Calculations on Zr(NMe2)4 adsorbed on chlorinated monoclinic HfO2(-111), with 2.3 terminal Cl and 6.9 bridging Cl per nm² (coverage 0.76 per nm², intact) with r2SCAN+rVV10 yield a smallest interatomic distance between non-bonded adsorbate Zr and surface Cl atoms of 4.14 Å, a largest Δd(Zr-N) on adsorption of 0.012 Å and a largest Δd(C-N) on adsorption of -0.010 Å. Calculations on carbon incorporated on the arsenic sublattice paired with the arsenic vacancy in zinc-blende GaAs (ground-state configuration in each charge state) with DFT-HSE06 yield a change in defect formation energy at -1.5% volumetric strain under hydrostatic deformation, charge state 0 of -250 meV, a change in defect formation energy at +1.5% volumetric strain under hydrostatic deformation, charge state 0 of 227 meV, a strain-induced change in formation energy of the defect in charge state 0, most favourable orientation, (001) biaxial strain of -2% of -567 meV, a strain-induced change in formation energy of the defect in charge state 0, most favourable orientation, (001) biaxial strain of +2% of 203 meV, a change in defect formation energy at -1% strain under uniaxial stress along [110] for charge state 0, most favorable orientation of -191 meV and a change in defect formation energy at +1% strain under uniaxial stress along [110] for charge state 0, most favorable orientation of 34 meV. Calculations on interstitial N in wurtzite ZnO (P63mc) (net spin 1 μB at charge +2 and 2 μB at charge +1, in a metastable form at charge +2) with HISS + one-dimensional multiphonon theory with HSE06 coupling (remark: one charge is never the lowest (negative U); other routes probably dominate; such values missed their lab check badly, and real capture can be far faster) yield a hole capture cross section by direct multiphonon emission at 300 K for the defect in charge state +1 of 5.2e-24 cm². With PBEsol on HSE06 geometries, we obtain for aluminum incorporated on the titanium sublattice paired with the oxygen vacancy in rutile TiO2 (P42/mnm, #136) (charge +2, spin 1/2, about C1 symmetry, nucleus: Al with 5 O at 1.77 to 1.92 Å, part of the defect, 1.92 Å from the atom with the most spin) a ²⁷Al CQ of 6.51 MHz and a Voronoi spin population of the atom of -0.007 electrons.